La4Rh3 (I-43d, #220)
functional: DFT-r2SCAN
ΔH_f: -0.74 eV per atom

AgMo3Se3 (Imma, #74)
functional: r2SCAN+rVV10
ΔH_f: -0.41 eV per atom

Zr2Nb3Al (P63/mmc, #194)
functional: DFT-r2SCAN
ΔH_f: -0.16 eV per atom

orthorhombic CsCaI3 (Pnma, #62)
functional: r2SCAN+rVV10
ΔH_f: -1.84 eV per atom

shandite-type Ni3Pb2Se2 (R-3m, #166)
functional: r2SCAN+rVV10
ΔH_f: -0.28 eV per atom

Be(N3)Cl (C2/m)
functional: r2SCAN+rVV10
ΔH_f: -0.43 eV per atom

La2GaI2 (P-3m1, #164)
functional: r2SCAN+rVV10
ΔH_f: -1.22 eV per atom

NiCrF6 (R-3)
functional: r2SCAN+U
ΔH_f: -2.53 eV per atom

CsCl-type ScCu
functional: DFT-r2SCAN
ΔH_f: -0.27 eV per atom

tetragonal Ba2YTaO6
functional: DFT-r2SCAN
ΔH_f: -3.48 eV per atom

Sr2PdTiO6 (P-62c, #190)
functional: DFT-r2SCAN
ΔH_f: -2.54 eV per atom

NaTl2ScCl6 (Fm-3m, #225)
functional: DFT-r2SCAN
ΔH_f: -1.90 eV per atom

SrPbHf2O6 (Imm2, #44)
functional: DFT-HSE06
ΔH_f: -3.01 eV per atom

Na2LiGa3Te6 (I-42d)
functional: r2SCAN+rVV10
ΔH_f: -0.68 eV per atom

Heusler Pd2MnIn
functional: DFT-r2SCAN
ΔH_f: -0.56 eV per atom

Hg2I2ClF (Cm)
functional: HSE06+D3
ΔH_f: -0.69 eV per atom